Calculated properties

Compound  Symmetry  System  Functional  Remark  Result
MoO2Cl2 on GaAs(110) where each outermost Ga holds one OH and each outermost As holds one H  -  associative (non-dissociative) adsorption at 0.74 nm⁻²  r2SCAN+rVV10  the surface is metastable, as it has a lower form; at best metastable, as a reacted form is lower in r2SCAN+rVV10  net QTAIM charge of the adsorbate -0.20 e; adsorption-induced vacuum level shift 0.62 eV
amorphous-phase InGaZnO4  -  O atom (bonded to 2 In and 2 Zn; 2.78 Å from the defect) at an O vacancy with one H 2.3 Å away (charge -1; as H on metal; the missing O was bonded to 1 In and 2 Ga; the metals nearest to the vacant site are Ga at 1.5 Å, Zn at 1.6 Å, Zn at 2.3 Å, Ga at 2.5 Å and Ga at 3.0 Å)  HSE06 on r2SCAN geometries  such values missed their lab check; a learned potential made the glass; metals trap two of the electrons, and in HSE06 such forms are almost never as stable as charge +1  ¹⁷O quadrupole coupling C_Q (eQV_zz/h) 2.36 MHz
Ni_4 adsorbed on pristine rutile TiO2(110)  -  unreacted on the surface  HSE06+D3(BJ)//r2SCAN+rVV10  the same calculation in r2SCAN+rVV10 missed its lab check; the program warned about an electronic state; depends on the slab's thickness  energy of the heaped or upright form relative to the flat-lying form -0.09 eV
hydroxylated monoclinic HfO2(-111) surface bearing 2.3 terminal OH and 2.3 bridging OH per nm²  -  reaction O-SiH(NMe2)2* + H2O → O-SiH(NMe2)(OH)* + HNMe2 (co-reactant's ligand exchange; following O-H* + SiH(NMe2)3 → O-SiH(NMe2)2* + HNMe2; the grafted Si is bonded to one O of the surface), lateral cell size 1.31 nm²  HSE06-D3(BJ)//r2SCAN+rVV10  not checked against measurements; includes a rearrangement after desorption; the by-product is still bonded  energy cost of releasing the product molecule from the surface into the gas phase -0.22 eV
bare Ge(100) in the p(2×2) buckled-dimer reconstruction  -  C atom (bonded to 3 C) of intact adsorbed Ru(EtCp)2, 0.78 nm⁻² coverage  r2SCAN on r2SCAN+rVV10 geometries  partly dissociated, with a bond stretched by over 18%; less sure, as electrons probably drifted into a level that the hole pulls down  Bader charge on C in the core-hole state, including the charge of the hole -1.20 e; adsorbate Bader electron gain in the core-hole state (overstates charge transfer) 0.49
one Cd atom on free-standing monolayer h-BN with a Stone-Wales defect  -  at the transition state for passing through  r2SCAN+rVV10  the atom heals the defect  energy required to deform the sheet 5.46 eV
aqueous-phase [Bi(C4H5O6)(H2O)7]2+  -  square antiprismatic, singlet, ligand bound by 1 carboxyl O, protonated at alcohol O ×2 and carboxyl O; ligand, in any protonation state: L-tartrate  B3LYP-D4/C-PCM with no outer waters  -  Bi-O(carboxy) bond length 2.400 Å; d_min(Bi–OH2) 2.502 Å; maximum Bi–O(water) bond length 2.578 Å
product complex (PC) of the gas-phase protolysis reaction Co(CH2CHCH2)(CO)3 + (CH3)3CNH2 → Co((CH3)3CNH)(CO)3 + CH3CHCH2  -  multiplicity: singlet  PBE0-D3(BJ)//ωB97X-D3(BJ) (ωB97X-V for some structures)  not checked against measurements  298 K enthalpy referenced to the isolated reactants 62.9 kJ/mol
Pbcn-HfO2 containing 6.25 at.% Y (cation basis) and 3.12 at.% H (anion basis)  -  fully relaxed, single Hf30Y2O62H2 SQS  PBEsol  not checked against measurements  short lattice constant of the pseudocubic cell 4.945 Å; intermediate axis length of the pseudocubic unit cell 5.196 Å; longest pseudocubic lattice parameter 5.679 Å
clean TiN(100) surface  -  ordered monolayer of the phosphonic acid C6H2F5O3P (R-PO(OH)2 → RPO3H* + ½ H2, R = pentafluorophenyl)  optB88-vdW on rev-vdW-DF2 geometries  not checked against measurements; a small difference, which magnifies errors  reaction energy ΔEr per molecule inserted into the monolayer (from 2.80 to 3.20 molecules/nm², negative if downhill) -6.2 eV; reaction energy ΔEr per molecule inserted into the monolayer (from 3.20 to 3.74 molecules/nm², negative if downhill) -4.1 eV
Si0.5Ge0.5(100), with OH on each dimer's Si and H on its Ge, on alternate sides of the row  -  band of the bend of GeH bonded to Ge and two Si (2 modes per cell) at the reacting site after the step O-H* + Hf(NMe2)4 → O-Hf(NMe2)3* + HNMe2, 1.2 nm² cell  r2SCAN+rVV10  one random arrangement of the alloy; the product may have lower forms  harmonic wave number of the lowest-energy mode in the band 556 cm^-1; harmonic vibrational frequency of the band's highest mode 573 cm^-1
Hf on In's site near the interface of amorphous HfO2 on amorphous In3GaZn2O8  -  1.5 Å into the amorphous In3GaZn2O8 from interface 1, at a site bonded to 5 O  HISS  one site in one model; shallow levels aren't counted  stable charge state across the a-In3GaZn2O8 band gap 1 e
interstitial O in amorphous In-Ga oxide (In:Ga = 3:1)  -  charge -1, with O bonded to In at 2.21 Å, In at 2.22 Å, Ga at 2.26 Å, In at 2.27 Å  r2SCAN  a learned potential made the glass  net Bader charge of that oxygen atom -1.03 e
periodic bulk crystal of LaCl3  P63/m  etch reaction LaCl3(s) + N2H4(g) → LaCl3(N2H4)(g)  rev-vdW-DF2//r2SCAN+rVV10  only r2SCAN+rVV10 has a lab check's verdict  overall energy of reaction per atom etched 1.93 eV
amorphous indium zinc oxide with an atomic In:Zn ratio of 1:5  -  Zn atom (bonded to 4 O at 1.95 to 2.03 Å), defect-free quenched configuration #5  HSE06 on r2SCAN geometries  such values missed their lab check; a learned potential made the glass  electric quadrupole interaction constant C_Q(⁶⁷Zn) 19.1 MHz
1L Al2S2Se (α-In2Se3 prototype, bottom→top S-Al-S-Al-Se)  -  AbBaC stacking (polar), lattice optimized for this stacking, energy zero at the polar form with the 4-fold metal below  LDA  not checked against measurements  ΔE_tot w.r.t. the polar polymorph 5.65 meV per 5-atom cell
Si(111) covered by 1 ML F (one per top Si atom)  -  etch step (*Si)3Si• + PF5(g) → (*Si)3SiF + PF4(g) (the dangling bond taking F from PF5), A = 1.15 nm² per surface cell  rev-vdW-DF2//r2SCAN+rVV10  not checked against measurements  reaction energy of the product desorption step 0.15 eV
Al-As bond breaking by H3PO4(aq) in AlAs modeled as an Al(OH)2(H2O)-AsH2 cluster  -  3 additional explicit water molecules, 1 M etchant, pathway in which the metal first binds the incoming group  ωB97M-V/C-PCM//B3LYP-D4  this method missed its lab check; the metal has fewer neighbors than in many solids, so may react far more easily than its film; the metal may hold too few waters; ωB97M-V's barriers on metals are below measured ones  effective activation Gibbs energy at 25 °C (maximum rise above the lowest preceding minimum, reactants included) 56.4 kJ/mol; log10 of the per-bond transition state theory rate in s⁻¹ at 25 °C in 1 M etchant 2.9
reaction Co(CH3CH(CH2)CH3)(tmeda)Cl* + H* → Co(tmeda)Cl* + CH3CH(CH3)CH3* on Al/Co-terminated CoAl(110)  -  tmeda: tetramethylethylenediamine  harmonic transition-state theory on r2SCAN+rVV10//rev-vdW-DF2  the same calculation in rev-vdW-DF2 missed its lab check on barriers; the energy of spin polarization is rev-vdW-DF2's; the program warned about an electronic state; may be too high, as its change with spin is borrowed; the barrier may be far too high, as the path may not begin at the reactant's lowest pose; the path may not begin at the reactant's pose; the slab's lower magnetic state isn't used  log10 of the backward rate constant in site⁻¹ s⁻¹ at 300 °C and unit coverages -0.8
monoclinic ZrO2  P2_1/c  N interstitial defect (N_i), spin magnetic moments of 1 and 0 μB in charge states -2 and -3, respectively  DD-r2SCAN  one charge is never the lowest (negative U); the carrier changes its orbital on the way; the host also self-traps holes; such barriers missed their lab check, and real ones can be far lower  Marcus-theory energy barrier to hole capture, initial charge -3 0.35 eV
first transition state in the aqueous cleavage of the Si-O bond of Si(OSiH3)2(O⁻)-OSiH3 (a cluster model of SiO2 in an alkali) by water  -  3 further explicit waters, in pure water, associative path; at this point: Si-O forms and H transfer  ωB97M-V/SMD//B3LYP-D4  -  WBI(Si–O_leaving) 0.64; net atomic charge of the silicon centre from intrinsic atomic orbitals 1.90 e; net atomic charge of the leaving O from IAO population analysis -1.03 e; WBI of the forming Si–O bond 0.19
an As dangling bond (backed by three Ga) near the interface of HfO2 on GaAs(110)  -  1.2 Å into the GaAs from interface 2, the lower (110) face of GaAs against HfO2, total charge 0, reaction: As• + H2O → As-OH + H  r2SCAN  one path at one site in one model; the released atom ends up bonded, not free; an end point may not be fully relaxed; the end is hardly a minimum; more than one step, with one saddle converged; the path dips below its start; only H's modes are counted, with one too many at the saddle; not checked against measurements  vibrational zero-point term in the forward activation barrier for ¹H -0.103 eV; ZPE correction to Ea,fwd with D in place of H -0.073 eV; ΔZPE of the reverse barrier with hydrogen 0.009 eV; ΔZPE of the reverse barrier with deuterium 0.006 eV; zero-point energy of the products minus that of the reactants, with hydrogen -0.112 eV; ΔE_ZPE (reaction, D) -0.079 eV
aqueous-phase scission of the Si-C linkage by H3PO4 in the Si(OH)F2-CH3 cluster representing a low-κ SiCOH dielectric  -  3 additional explicit water molecules, 1 M etchant, associative mechanism  PBE0-D3(BJ)/SMD//B3LYP-D4  this method missed its lab check; the change with temperature is unreliable  log10 of the per-bond transition state theory rate in s⁻¹ at 80 °C in 1 M etchant -12.6; log10 of the per-bond transition state theory rate in s⁻¹ at 160 °C in 1 M etchant -9.9
cleavage of W-O in WO2(OH)-OWO2OH by HOOC-COOH in water, WO2(OH)-OWO2OH being a cluster model of WO3  -  3 additional explicit water molecules, 1 M etchant, pathway in which the metal first binds the incoming group  ωB97M-V/SMD//B3LYP-D4  this method missed its lab check; no saddle was found, so a constrained structure stands in for it; includes the metal's uptake of water; the metal may hold too few waters; forms with a further bridge, which can be much lower, were left out  Gibbs free energy of TS2 (W–O bond formation) relative to the separated reactants at 25 °C -12.7 kJ/mol